Calculations on Ti6TaIr5 in Cmmm with DFT (r2SCAN) yield a D(E<sub>F</sub>) of 0.47 per eV per atom.
With DFT (r2SCAN), we obtain for PtRh<sub>3</sub>La<sub>6</sub> in P2<sub>1</sub>/m a D(E<sub>F</sub>) of 0.72 per eV per atom.
Calculations on NiCoTiMg in F-43m with DFT (r2SCAN) yield a D(E<sub>F</sub>) of 0.42 per eV per atom.
Calculations on Zr<sub>4</sub>CN in I4<sub>1</sub>md with DFT (r2SCAN) yield a D(E<sub>F</sub>) of 0.62 per eV per atom.
Calculations on Al<sub>4</sub>ZnRh in I4<sub>1</sub>/amd with DFT (r2SCAN) yield a D(E<sub>F</sub>) of 0.37 per eV per atom.
Calculations on Zn<sub>2</sub>Pt<sub>4</sub>Y<sub>3</sub> in C2/m with DFT (r2SCAN) yield a D(E<sub>F</sub>) of 0.53 per eV per atom.
Calculations on TiLaAsO in P4/nmm with DFT (r2SCAN) yield a D(E<sub>F</sub>) of 0.54 per eV per atom.
Calculations on Zn<sub>3</sub>NiTi in Pm-3m with DFT (r2SCAN) yield a D(E<sub>F</sub>) of 0.39 per eV per atom.